Computed values

Formula	Case	Theory	Atoms-in-molecules (AIM) charge of the reacting Cu atom at the transition state [e]	Atoms-in-molecules (AIM) charge of the reacting O atom at the transition state [e]	Atoms-in-molecules (AIM) charge of the reacting Hf atom at the transition state [e]	Atoms-in-molecules (AIM) charge of the reacting N atom at the transition state [e]
bare Cu(111)	reaction [C2H3O2]* + Hf(NMe2)4 → NMe2* + [C2H3O2]Hf(NMe2)3* (Hf(NMe2)4 = tetrakis(dimethylamido)hafnium) at a full inhibitor layer of acetic acid (bound by AcOH → C2H3O2* + ½ H2; 6.7 per nm²), less one molecule per cell,, 1.48 nm² cell	r2SCAN+rVV10	0.24	-1.30	2.57	-1.06